Calculated properties

crystal & symmetry & system & theory & remark & calculated band-gap energy [eV] \\
\hline
cubic PtK$_2$ & #225 & (110) slab, t$_{film}$ = 10.6 Å & HSE06 & - & 2.00 \\
orthorhombic CuZrGe & #62 & (001) slab, t$_{film}$ = 11.0 Å & HSE06 & - & 0.00 \\
orthorhombic Mo$_2$NbTa$_4$ & #65 & - & HSE06 & - & 0.00 \\
V3W2Mo3 & Immm & (010) surface, 4.4 Å film & r2SCAN & - & 0.00 \\
orthorhombic ScLaAs$_2$Te$_2$ & #31 & - & MS2 & - & 0.32 \\
Mg6AuBi2 & P-62m & (10-10) surface, 6.6 Å film & HISS & - & 0.00 \\
Co3Ru3Ge2Si & P-62m & - & HISS & doubtful: the cell isn't fully relaxed & 0.00 \\
AgSr$_2$ & - & slab cut parallel to the (101) plane, thickness ≈ 10 Å & HSE06 & - & 0.00 \\